Computed values

formula, case, theory, remark, result
P substituting for W at the coincidence interface of tetragonal WSi2(110) with Si-terminated 3C-SiC(111), "one solute atom per 0.71 nm², matched at 4:9 surface cells, rotated by 0.2°, SiC strained by -1.7% and -2.5%", r2SCAN, "not checked against measurements; an idealized interface, with no sites tried inside the SiC", "minimum segregation energy over all sites, relative to a substitutional site in bulk WSi2 (negative if bound) -3.38 eV"
"Sb replacing Si at the coincidence heterointerface of the tetragonal polymorph of WSi2, (110) face, and the Ti-terminated (111) face of TiN", "substitutional at the Si site under greatest compression, 0.71 nm² per solute, 4:9 supercell matching, rotation 0.2°, in-plane strain in TiN of 1.2% and 0.4%", r2SCAN, "not checked against measurements; an idealized interface, with no sites tried inside the TiN", E_seg vs. substitutional solute in bulk WSi2 (E_seg < 0: segregation favored) -0.07 eV
Al substituting for Si at the (114)[1-10] symmetric tilt grain boundary in C11b WSi2, "substituting for Si 2.6 Å from the boundary plane, one solute atom per 0.82 nm²", r2SCAN, not checked against measurements, E_seg vs. substitutional solute in bulk WSi2 (E_seg < 0: segregation favored) -0.02 eV
"W-site Cl at the commensurate WSi2(110)/TaN(0001) heterointerface, with tetragonal WSi2 and Ta-terminated TaN of WC type", "1 solute per 0.71 nm², 4:9 surface unit cell match, twist angle 0.2°, TaN strain 3.1% and 2.3%", PBEsol, "not checked against measurements; an idealized interface, with no sites tried inside the TaN", "minimum segregation energy over all sites, relative to a substitutional site in bulk WSi2 (negative if bound) -3.04 eV"